{"formula": "MgZnO₂", "sg": "P4/mmm", "case": "uniaxially strained by -0.8% along [110]", "xc": "DFT (PBE)", "remark": "without LO-TO splitting", "top zone-centre optical mode [cm^-1]": 479}
{"formula": "PbSnAs₂", "sg": "R3m", "xc": "PBE+D3(BJ)", "remark": "without LO-TO splitting", "top zone-centre optical mode [cm^-1]": 246}
{"formula": "MgZnIr₄O₈", "sg": "F4̄3m", "xc": "SevenNet-0+D3(BJ) (machine-learned potential)", "remark": "without LO-TO splitting", "top zone-centre optical mode [cm^-1]": 535}
{"formula": "Li₆NBr₃", "sg": "Fm3̄m", "case": "at 4 GPa", "xc": "DFT (PBEsol)", "remark": "without LO-TO splitting", "top zone-centre optical mode [cm^-1]": 722}
{"formula": "NiReS4", "sg": "P2/m", "xc": "PET-OMat-S (machine-learned potential)", "remark": "doubtful: it relaxed to a cell whose proportions differ from the given one's by over 8%; without LO-TO splitting", "top zone-centre optical mode [cm^-1]": 407}
{"formula": "HfTaC₂", "sg": "P4/mmm", "xc": "DFT (r2SCAN)", "remark": "without LO-TO splitting", "top zone-centre optical mode [cm^-1]": 635}
{"formula": "α-tungsten carbide", "case": "-3% equibiaxial strain in (0001), other strain components zero", "xc": "PET-OMat-S (machine-learned potential)", "remark": "without LO-TO splitting", "top zone-centre optical mode [cm^-1]": 660}
{"formula": "PbSnO₂", "sg": "P4mm", "case": "uniaxially strained by -2% along [001]", "xc": "PBE+D3(BJ)", "remark": "without LO-TO splitting", "top zone-centre optical mode [cm^-1]": 426}